DFT (PBEsol) run on Ta3NbSe8, sheet finished: computed electronic band gap = 0.00 eV
DFT (PBEsol) run on Cd2Hg2SeTe3 (space group Cm) finished: computed electronic band gap = 0.00 eV
HSE06@PBE run on BaAg2O2 (space group No. 141) finished: computed electronic band gap = 3.11 eV
HSE06@PBE run on Sb2Se3 (space group Pnma), sheet, 2 layers finished: computed electronic band gap = 1.22 eV; vs measured: bulk Sb2Se3 (Pnma): band gap 1.2 eV (300 K)